{"formula": "tetragonal HfO2 in P42/nmc with non-compensating O vacancies at 4.69% of the O sites", "case": "stress-free, Hf32O61 cell", "xc": "PBEsol", "remark": "not checked against measurements", "minimum pseudocubic lattice parameter [Å]": 5.036, "intermediate pseudocubic lattice parameter [Å]": 5.037, "largest of the three pseudocubic cell lengths [Å]": 5.156}
{"formula": "Al-Ta co-doped m-Hf0.5Zr0.5O2 (P21/c), 6.25 cat% Al and 6.25 cat% Ta", "case": "stress-free, one quasi-random Hf14Zr14Al2Ta2O64 cell", "xc": "PBEsol", "remark": "not checked against measurements", "minimum pseudocubic lattice parameter [Å]": 5.084, "intermediate pseudocubic lattice parameter [Å]": 5.140, "largest of the three pseudocubic cell lengths [Å]": 5.282}
{"formula": "Hf0.5Zr0.5O2 in the tetragonal P42/nmc phase with 3.12% indium and 3.12% tantalum substitution on the cation sublattice", "case": "stress-free, one quasi-random Hf15Zr15InTaO64 cell", "xc": "LDA", "remark": "not checked against measurements", "minimum pseudocubic lattice parameter [Å]": 5.017, "intermediate pseudocubic lattice parameter [Å]": 5.018, "largest of the three pseudocubic cell lengths [Å]": 5.119}
{"formula": "antipolar Pbca phase of Hf0.5Zr0.5O2 with Ga substituted on 6.25% of the cation sites and 1.56% of the O sites vacant for charge compensation", "case": "clamped to the polar phase's (001) plane at +3% biaxial strain, in its own lowest orientation, one quasi-random Hf15Zr15Ga2O63 cell", "xc": "r2SCAN", "remark": "not checked against measurements", "minimum pseudocubic lattice parameter [Å]": 4.898, "intermediate pseudocubic lattice parameter [Å]": 5.189, "largest of the three pseudocubic cell lengths [Å]": 5.422}